Calculated properties

Compound, System, Theory, Remark, I_IR per cell (E ⊥ surface) [km/mol]
α-cristobalite SiO2(101) with 4.9 single silanols per nm², "band of the bend of OH bonded to Si (the lower in wavenumber of 2 such; one mode per cell) at the reacting site after the step Zn-O-H* + Hf(NMe2)4 → Zn-O-Hf(NMe2)3* + HNMe2 (earlier: ZnMe2 binds at O-H and loses Me as CH4, then H2O replaces the grafted group's Me with OH, releasing CH4), 1.6 nm² cell", rev-vdW-DF2, not checked against measurements; the product may have lower forms, 7.5
Si(001)-(2×1) slab with the remaining surface sites passivated by hydrogen, "band of the Si-H stretch of SiH bonded to three Si (one mode per cell) at the reacting site after the step H2O(g) → OH* + H* (at the two atoms of one dimer (bare Si and bare Ge)), 2.4 nm² surface cell", GGA-PBEsol, not checked against measurements; the product may have lower forms, 18
β-Si3N4(0001) covered with NH2 (6.0 nm⁻²) and NH (6.0 nm⁻²), "band of the rock of NH2 bonded to Si (the lower in wavenumber of 2 such; one mode per cell) at the reacting site after the step N-MoF5* + N2H4 → N-MoF4(NHNH2)* + HF (earlier: MoF6 binds at N-H and loses F as HF; one surface proton had also moved), 1.5 nm² surface cell", GGA-PBEsol, not checked against measurements; the product may have lower forms, 0.5